Computed values

Formula  Space group  Case  Functional  Electron affinity [eV]
(110)-oriented Cd3BeS4 surface  #121  CdBeS2 termination above S, from the bulk band edges  HSE06  4.10
(101)-oriented MgBeSe2 surface  #122  half a plane of Se termination above Mg, from the bulk band edges  HSE06  2.89
(101)-oriented Zn2SnGeP4 surface  #82  P termination above Zn, P and Ge, from the bulk band edges  r2SCAN  3.97
Cs4TlSbCl12  I41/amd  (101) surface, ending in Cl (out of TlCl4) over half a plane of Cl, SbCl2 (out of SbCl3) and Cl, from the bulk band edges  HSE06  5.57